compound, symmetry, system, method, remark, result
PtTh2N2, "P-3m1, no. 164", -, r2SCAN meta-GGA, -, shear modulus 50 GPa; modulus of elasticity in tension 133 GPa
"CuGaO2:Mg ([Mg] = 10^19.65 cm⁻³, growth temperature 600 °C, anion share 0.67, Cu share 1)", -, -, r2SCAN, -, log10 p (cm^-3) 18.90; acceptor transition level relative to the VBM 0.452 eV; supersaturation in energy terms -0.633 eV
ZnInF3, "Pm-3m, no. 221", -, r2SCAN meta-GGA, -, formation energy from the elements -2.24 eV atom⁻¹
SmPd2Si2, "I4/mmm, no. 139", -, r2SCAN meta-GGA, -, V/N 17.4 Å³/atom
(112)-oriented Na2CdBr2F2 surface, "I4/mmm, no. 139", -, r2SCAN+rVV10, -, semi-local DFT ionization potential (IP) 7.14 eV; electron affinity χ from a semilocal functional 3.49 eV
Pd(100)|NiO|NiO|NiO at −1% strain, -, -, PBE+U, -, WF 4.16 eV; ordering energy 100 meV; overlayer stress -31.8 N/m; interfacial work of separation 0.824 J/m2
(100)-oriented NdNiBi surface, "F-43m, no. 216", -, "learned potential, on a structure that it relaxed and DFT didn't", -, H adsorption energy from a machine-learned potential (structure relaxed with the same potential) -0.12 eV; ΔE_ads of CH3 (ML potential for both geometry optimisation and energy) 0.40 eV; adsorption energy difference E_ads(H) − E_ads(CH3) from MLIP relaxations -0.52 eV
PbSbO2Br, "I4mm, no. 107", -, rev-vdW-DF2, -, formation energy from the elements -1.26 eV atom⁻¹
AgSbF8, "P-1, no. 2", -, r2SCAN+rVV10, -, formation energy from the elements -1.92 eV atom⁻¹
600 °C-grown Ge with 10^20.25/cm³ Ga doping, -, -, r2SCAN, "in holes, at the solubility limit", log10 doping limit (cm⁻³) 20.75
HoIrGa, Pnma, -, r2SCAN meta-GGA, -, formation energy from the elements -0.99 eV atom⁻¹
(100)-oriented MoSeBr surface, "F-43m, no. 216", -, "HSE06, with the vacuum from r2SCAN+rVV10", -, "ionization energy (HSE06) 5.47 eV; EA (HSE06, most stable surface) 3.69 eV"
La5Si3N9, "Cmce, no. 64", -, r2SCAN meta-GGA, -, magnetization M 0.00 μ_B/atom
Hf2GaN, "P63/mmc, no. 194", -, r2SCAN meta-GGA, -, V/N 15.4 Å³/atom
"HfO2: polar orthorhombic HfO2 with 1 N, 1 Zr and 3 H added, and 1 Hf and 1 O removed, in charge state +2, structure cea280", -, -, r2SCAN meta-GGA, -, relative energy (starting structure = 0) -0.33 eV
La5SbAs4, "P4/nmm, no. 129", -, r2SCAN+rVV10, -, computed E_gap 0.00 eV
MgZn5N4, "C2, no. 5", -, r2SCAN meta-GGA, -, magnetization M 0.00 μ_B/atom
BSe, "R3m, no. 160", -, r2SCAN+rVV10, -, formation energy from the elements -0.21 eV atom⁻¹
Cs2Sn2O3, "Pmmn, no. 59", -, r2SCAN+rVV10, -, formation energy from the elements -1.62 eV atom⁻¹
"MoS2: monolayer MoS2 with 4 O added, structure 7ad97c", -, -, r2SCAN meta-GGA, -, relative energy (starting structure = 0) -6.77 eV
BaOs2P2, "I4/mmm, no. 139", -, r2SCAN meta-GGA, -, formation energy from the elements -0.81 eV atom⁻¹
NC–Si(NH)–O–Si–H surface dimer under −1% strain, -, -, DFT (PBE), -, strain and steric energy 1.19 eV per dimer; ionisation energy I 6.77 eV
LiVMoO6, "Cm, no. 8", -, r2SCAN+U, -, formation energy from the elements -2.18 eV atom⁻¹
Rh3PbB, "Pm-3m, no. 221", compare: mixture, PBE against the same mixture, -, formation energy from competing phases (GGA-PBE) 39 meV/atom